The neutral Mn vacancy in MnRhAsO (space group P4/nmm, No. 129) (32-atom host supercell, chemical potentials taken from the elemental phases) was studied in DFT-HSE06 (remark: doubtful: it includes the strain energy of another functional's geometry), where its ΔE_f equals 1.52 eV. Mg-site Ag in MgHgTe2 (space group P3m1, No. 156) (1-in-9 replacement) was studied in DFT-HSE06 (remark: doubtful: it includes the strain energy of another functional's geometry), where its substitution energy equals 2.53 eV. Within PET-OMat-S (machine-learned potential), WRuNi2 (space group I-4m2, No. 119) is found to have a heat of formation of -0.04 eV atom⁻¹. Within r²SCAN+rVV10, the neutral C interstitial in Ni2H (space group P-3m1, No. 164) (27-site supercell) is found to have a near-Fermi-level density of states (DOS, window half-width ≈ 0.4 eV) of 0.979 states/eV per atom, a M_tot per cell of 0.000 μB and a maximum local spin moment of 0.000 μB.